First-principles data

Task: estimate the r2SCAN result for interstitial H in amorphous In2O3 (in cells of 150 atoms) (Δμ = 0 relative to ½H2, EF = CBM, sample 2 with 150 atoms) (remark: a learned potential made the glass; not checked against measurements; the trap may ionise in a larger cell).
Answer: formation energy at the energetically preferred site for a hydroxyl beside a pair of trapped electrons, net charge -1 1.05 eV

Q: What does r²SCAN+rVV10 give for polar orthorhombic (Pca21) Hf0.5Zr0.5O2 with Tm on 12.5% of the cation sites and compensating vacancies on 3.12% of the O sites (stress-free, one quasi-random Hf14Zr14Tm4O62 cell) (remark: not checked against measurements)?
A: The unit-cell edge length a is 5.249 Å, the b-axis length is 5.073 Å and the lattice constant c is 5.119 Å.

Task: estimate the rev-vdW-DF2 result for an ordered monolayer of the thiol C4H10S (R-SH → RS* + ½ H2, R = butyl) on bare Ti(0001) (3.85 molecules per nm², 2 per cell) (remark: not checked against measurements; r2SCAN+rVV10's magnetism here may be an artefact).
Answer: work function Φ of the uncoated substrate 4.58 eV

Q: What does LAK on r²SCAN geometries give for an H atom (of a hydroxyl; nearest O at 0.971 and 2.03 Å; its O has Zn at 2.01 Å (which has 5 O), Zn at 2.01 Å (4 O), Zn at 2.02 Å (4 O)) at interstitial H (charge +1; as a hydroxyl; nearest metals Zn at 2.2 Å, Zn at 2.4 Å, Zn at 2.4 Å, Zn at 2.5 Å and Zn at 3.2 Å) in amorphous phase of In-Ga-Zn-O with 2:1:3 cation stoichiometry (remark: such values missed their lab check, which had only other elements; a learned potential made the glass; includes a lasting rearrangement of the glass)?
A: The quadrupolar coupling C_Q(²H) is 0.280 MHz and the electric field gradient asymmetry parameter is 0.02.

Task: estimate the detailed balance with unit sticking on rev-vdW-DF2 result for Al(C2H5)2F/NiAl(100) (Al-terminated) (remark: this method missed its lab check on binding energies; some starts fell apart, so it may be short-lived).
Answer: log10 of the desorption rate constant in s⁻¹ at 200 °C -3.5, log10 of the desorption rate constant in s⁻¹ at 300 °C 0.3 and log10 of the desorption rate constant in s⁻¹ at 400 °C 3.0

Task: estimate the HSEsol result for the vacancy–H complex (V_Si–H_i) in low quartz (silicon(IV) oxide) (ground-state configuration in each charge state) (remark: the supercell may bias an open shell's anisotropy; depends on the cell's size; not checked against measurements).
Answer: rate of change of the formation energy with equibiaxial tensile strain in (001), charge +1, Fermi level at the top of the valence band -46 meV/%, minimum ∂E_form/∂ε over orientations, uniaxial tension along [100] with lateral relaxation, charge state +1, Fermi level at Ev -85 meV/% and strain coefficient of the formation energy (tension positive) for uniaxial loading along [100] with free lateral relaxation, most positive over orientations, charge +1, Fermi level at EV 29 meV/%

Task: estimate the r²SCAN+rVV10 result for the etch step (*Ge)(*Si)(*SiH)GeF + HF(g) + H2O(g) → (*Ge)(*SiH)GeF2 + *SiH + H2O(g) (HF breaking the Ge-Si back bond, with H2O as the proton's relay) on H-terminated Si0.5Ge0.5(100)-(2×1) with one H per dimer atom (bond cleavage at the Ge initially bound to F (1.77 Å), Si (2.40 Å), Si (2.47 Å) and Ge (2.44 Å), the broken bond being 2.40 Å long, 1.22 nm² cell) (remark: one random arrangement of the alloy).
Answer: ΔZPE‡ (relative to the adsorbed state) -0.13 eV, ΔE_ZPE of the transition state vs. separated reactants 0.04 eV, change in zero-point energy on co-adsorption of the two molecules before they react 0.16 eV and zero-point correction ΔE_ZPE to the energy of reaction from isolated reactants to isolated products 0.01 eV

Task: estimate the r2SCAN result for vacancy-mediated migration of Zn in rhodium monosilicide (Pnma, No. 62) (Si-site species + V_Si pair, cell setting with b < a < c) (remark: not checked against measurements).
Answer: Eb(solute–vacancy), with Eb > 0 for attraction 0.17 eV

Task: estimate the LAK with a full core hole on r²SCAN geometries result for an O atom (neighbours Ga at 1.85 Å (which has 3 O), Zn at 1.93 Å (5 O), In at 2.07 Å (5 O); 2.33 Å from the defect) at an O vacancy (charge 0; the missing O was bonded to 1 In and 2 Ga; nearest metals Ga at 1.1 Å, Ga at 1.7 Å, In at 2.6 Å, In at 3.0 Å and Zn at 3.3 Å) in amorphous phase of In-Ga-Zn-O with 2:1:1 cation stoichiometry (broadened by 1 eV, energy scale aligned to the experimental peak of ZnO) (remark: such values missed their lab check; a learned potential made the glass).
Answer: O K-edge XANES peak energy (peak 5 of 5) 545.3 eV

Task: estimate the r2SCAN result for a Pb-on-Ga substitution in monoclinic gallium sesquioxide (Ga site with O coordination number 6 and average bond distance 2.00 Å, supercell moment 1 μB for charge 0, 0 μB for charge -1) (remark: one charge is never the lowest (negative U); this method missed its lab check).
Answer: trap level Et − Ev (0/-1) 2.50 eV and trap depth Ec − Et (0/-1) 0.52 eV

Q: What does r²SCAN with HSE06 band edges + a polaron self-interaction correction give for a Gd-on-Al substitution in magnesium aluminium oxide spinel (Fd-3m, No. 227) (optimal growth conditions for doping, Gd at -1.38 eV and Al at -0.2 eV on a chemical-potential scale where the pure elements are 0) (remark: not converged with the cell's size; the guest's 4f shell is frozen; not checked against measurements)?
A: The charge-state +1 formation energy (EF at the VB maximum) is 2.00 eV.

Task: estimate the HSE06 (relaxed in HSE06) result for fluorine substituting for oxygen in amorphous indium gallium zinc oxide (In:Ga:Zn = 1:3:2) (O site originally coordinated by two Ga at 1.82 and 1.88 Å and one Zn at 1.94 Å) (remark: a learned potential made the glass; not checked against measurements; one site in one model).
Answer: Fermi level, counted upwards from the conduction band minimum, at which the ion takes two electrons and parts into a neutral O vacancy and a distant ion (charge +1) 0.11 eV